DFT (LDA) gives RhAuSn2 (P-3m1, trigonal) (remark: doubtful: it includes the strain energy of another functional's geometry) a formation energy of -0.38 eV/atom. DFT (r2SCAN) gives Mo substituting for Ge (next to 3 Co and 6 Ti) in TiCoGe (P31m) (1 in 9) (remark: doubtful: the cells may be in different spin or electronic states, so their differences needn't come from the stated change) a net spin moment of the cell of 2.193 μB and a largest spin moment on one atom of 0.672 μB. HISS predicts that RuNi3Cu2 (P3m1) has a density of states within about 0.2 eV of the Fermi level of 0.311 states/eV per atom, a spin polarisation near the Fermi level of -25.86 % and a largest spin moment on one atom of 1.331 μB. TPSS gives Mo substituting for W (next to 6 S) in NbW3S6Se2 (Imm2) (1 in 6) a density of states within about 0.4 eV of the Fermi level of 0.277 states/eV per atom.